Simulation summary

## In3Ga3P2Sb4 (space group C222)
r²SCAN results
volume: 28.7 Å³/atom

## Pd2AuBi4 (space group R-3m), neutral vacancy on the Pd sublattice, 28-atom cell
HSE results
density of states within about 0.4 eV of the Fermi level: 0.361 states/eV per atom